At the hybrid DFT (HSE06) level, rhombohedral Cd2PbI3Cl3 (R3) shows a computed least direct gap of 2.42 eV. According to DFT (r2SCAN), Mg(SCN)2 (C2/m) has a density of 1.81 g/cm³, an energy above competing phases of 186 meV/atom and a cohesive energy of 4.93 eV/atom. According to DFT (r2SCAN), tetragonal UCs2O4 (I4/mmm) has a static dielectric constant of 12. At the DFT (r2SCAN) level, tetragonal Ga2CsF7 (P4/mmm) shows a density of 4.49 g/cm³, an energy above competing phases of 18 meV/atom and a cohesive energy of 4.21 eV/atom. According to r2SCAN+rVV10, rhombohedral MgBr2 (R-3m) has a density of 3.84 g/cm³, an energy above competing phases of -928 meV/atom and a cohesive energy of 3.30 eV/atom. Experimentally, MgBr2 (P-3m1) has a cohesive energy of 214 kcal/mol, or 3.093 eV per atom (298 K). Experimentally, MgBr2 (trigonal, P-3m1) has a density of 3.72 g/cm³. According to DFT (r2SCAN), Pa2O2N (P-3m1) has a density of 11.89 g/cm³, an energy above competing phases of 166 meV/atom, a cohesive energy of 7.49 eV/atom and a states at Fermi level of 0.84 per eV per atom. According to r2SCAN+rVV10, Sc2B2Cl (P63/mmc) has a volume of 13 Å³ per atom. According to DFT (r2SCAN), trigonal Mg2SrAs2 (P-3m1) has a mean mass of the heavier carrier of 0.64 mₑ. At the TASK level, monoclinic GaAgSiSe4 (Pc) shows a computed band gap of 2.9 eV. In the lab, GaAgSiSe4 (orthorhombic) shows a band gap of 2.33 eV (300 K). According to isotropic Eliashberg theory in r2SCAN, orthorhombic Ti2CaN3 (Immm) has a superconducting temperature by isotropic Eliashberg theory of 0.4 K. At the DFT (r2SCAN) level, monoclinic LaTe2 (P21/c) shows a magnetic moment of 0.0 μB per atom. According to Boltzmann equation in PET-MAD, on a structure that the potential relaxed and DFT didn't, with Sb's mass set to 209, monoclinic LuSr2SbO6 (P21/c) (temperature: 300, mass of: Sb, mass: 209.0) has a mean lattice thermal conductivity at 300 K by the Boltzmann equation in a learned potential, with one element's mass changed of 4.51 W/(m K), a lattice thermal conductivity in its best direction at 300 K by the Boltzmann equation in a learned potential, with one element's mass changed of 4.76 W/(m K), a lattice thermal conductivity in its worst direction at 300 K by the Boltzmann equation in a learned potential, with one element's mass changed of 4.34 W/(m K), a ratio of the best direction's lattice thermal conductivity to the worst's at 300 K by the Boltzmann equation in a learned potential, with one element's mass changed of 1.10, a mean lattice thermal conductivity with one isotope of each element at 300 K by the Boltzmann equation in a learned potential, with one element's mass changed of 4.52 W/(m K) and a mean width of the phonons, as a share of their frequency, at 300 K by the Boltzmann equation in a learned potential, with one element's mass changed of 2.3 %. According to r2SCAN+rVV10, rhombohedral In2Pb3Se3Cl2 (R3m) has a density of 6.43 g/cm³, an energy above competing phases of 75 meV/atom and a cohesive energy of 3.30 eV/atom. At the PET-OMAD, anharmonic (SCPH), on a structure that the potential relaxed and DFT didn't level, Au2HgAs2 (Cmcm) (temperature: 600) shows a lowest static frequency in the superlattice at 600 K by SCPH in a learned potential of 3 cm⁻¹, a static frequency of the softest mode that doubles the cell at 600 K by SCPH in a learned potential of 3 cm⁻¹, a static frequency of the lowest optical mode at Γ at 600 K by SCPH in a learned potential of 15 cm⁻¹, an anharmonicity σ at 600 K by SCPH in a learned potential of 0.43, a volume at 600 K by SCPH in a learned potential of 24.45 Å³ per atom and a vibrational free energy at 600 K by SCPH in a learned potential of -249.5 meV per atom. At the r2SCAN+rVV10 level, AlCl3 (C2/m) shows a lowest optical vibration at Γ of 119 cm⁻¹ and a highest vibration at Γ, with the longitudinal shift of 496 cm⁻¹. According to r2SCAN+rVV10, trigonal AlS (P-3m1) has a density of 2.23 g/cm³, an energy above competing phases of 50 meV/atom and a cohesive energy of 4.41 eV/atom. According to perturbation theory (r2SCAN), cubic PdTaCu3Te4 (P-43m) (temperature: 300, bands: hse06, carriers: electrons, doping: 19) has an electronic permittivity, as AMSET was given it of 12.3. At the DFT (r2SCAN) level, monoclinic VTiYO6 (P21/c) shows a computed band gap of 2.5 eV. At the r2SCAN+rVV10 level, monoclinic PbGe2Se2S (Cc) shows a density of 6.06 g/cm³ and a cohesive energy of 3.65 eV/atom. According to DFT (r2SCAN), LiTiON (Pmmn) has a formation energy of -2.2 eV per atom. At the DFT (r2SCAN) level, trigonal Sr2H2Te (P-3m1) shows a formation energy of -1.1 eV per atom. At the DFT (r2SCAN) level, tetragonal MgB2C2 (I4/mcm) shows a volume of 9 Å³ per atom. At the r2SCAN+rVV10 level, monoclinic ZnLi2SiO4 (Pc) shows a density of 3.53 g/cm³, an energy above competing phases of -39 meV/atom and a cohesive energy of 5.17 eV/atom. At the at 0 K, r2SCAN level, orthorhombic Au2Cs2TeS (Pmm2) shows a largest clamped Pockels coefficient r of 0.90 pm/V, a largest clamped n³r of 8.3 pm/V and a largest clamped n³r over the permittivity along the field of 1.02 pm/V.